Computed values

Calculations on a slab model of the (100) surface of Mg2Zn2Al intermetallic (~13 Å thick, indexed on the ordered crystal's axes, outermost Mg replaced by Pb) with HISS yield an electron work function of 4.1 eV. With DFT (r2SCAN), we obtain for the (101) surface of V5Cr4Zn intermetallic (No. 123) (8.6 Å slab) an electron work function of 3.8 eV. Calculations on the (101) surface of titanium rhodium antimonide Ti5RhSb2 (No. 140) (6.9 Å slab) with DFT (r2SCAN) yield an electron work function of 3.8 eV. With WC, we obtain for the (010) surface of CoCu3 intermetallic (No. 12) (3.7 Å slab) an electron work function of 4.2 eV. Calculations on the (10-10) surface of MgLa3Zn4 intermetallic (No. 166) (5.8 Å slab) with DFT (r2SCAN) yield an electron work function of 3.1 eV. With hybrid DFT (HSE06), we obtain for the (101) surface of europium iron silicide EuFe2Si2 (No. 139) (3.6 Å slab) an electron work function of 5.0 eV. Calculations on an atomically thin sheet of hafnium zirconium tantalum sulfide HfZrTaS6 (No. 149) (1L) with rVV10 yield an electron work function of 5.4 eV. With BEEF-vdW, we obtain for the (100) EuCuOSe surface (No. 129) (5.9 Å slab) an electron work function of 4.6 eV. With DFT (r2SCAN), we obtain for an atomically thin sheet of scandium telluride ScTe3 an electron work function of 4.7 eV. With AM05, we obtain for the (100) surface of BaPt2Zn2 intermetallic (No. 139) (8.6 Å slab) an electron work function of 2.7 eV. With r²SCAN+SOC, we obtain for the (11-20) Zr4SiC2P surface (No. 187) (5.0 Å slab) an electron work function of 3.4 eV. With DFT (r2SCAN), we obtain for an atomically thin sheet of ScIBr (No. 11) (4-layer) an electron work function of 3.3 eV. With DFT (PBEsol), we obtain for the (110) surface of Au5Cu intermetallic (No. 123) (4.0 Å slab) an electron work function of 5.4 eV. Calculations on the (010) surface of TaNi4Ga intermetallic (No. 12) (7.8 Å slab) with hybrid DFT (HSE06) yield an electron work function of 4.6 eV. With DFT (PBEsol), we obtain for the (010) surface of lithium gold phosphide LiAuP2 (No. 12) (14.5 Å slab) an electron work function of 4.9 eV. With DFT (r2SCAN), we obtain for the (100) surface of hafnium silicide Hf3Si (No. 139) (4.1 Å slab) an electron work function of 3.9 eV. With DFT (r2SCAN), we obtain for the (001) surface of calcium copper phosphide CaCu4P2 (No. 136) (5.6 Å slab) an electron work function of 4.2 eV. With DFT (PBEsol), we obtain for the (101) surface of iron indium selenide FeIn2Se4 (No. 121) (5.1 Å slab) an electron work function of 4.9 eV. Calculations on the (11-20) surface of nickel nitride Ni3N (No. 182) (9.1 Å slab) with DFT (r2SCAN) yield an electron work function of 4.5 eV. Calculations on a sheet of CuBr2 (C2/m) (3 layers) with DFT-LDA yield an electron work function of 6.2 eV. Calculations on the (100) surface of cerium palladium silicide CePd2Si2 (No. 139) (4.1 Å slab) with PBEsol+SOC yield an electron work function of 4.1 eV. Calculations on the (110) surface of ZrAuGa intermetallic (No. 216) (17.6 Å slab) with MS0 yield an electron work function of 3.9 eV. Calculations on a slab model of the (100) surface of niobium iron boride NbFe4B2 (~8 Å thick, indexed on the ordered crystal's axes, outermost Fe replaced by Co) with DFT (r2SCAN) (remark: doubtful) yield an electron work function of 4.6 eV. Calculations on the (110) surface of ScZrRuIn intermetallic (No. 99) (4.5 Å slab) with HISS (remark: doubtful) yield an electron work function of 4.0 eV.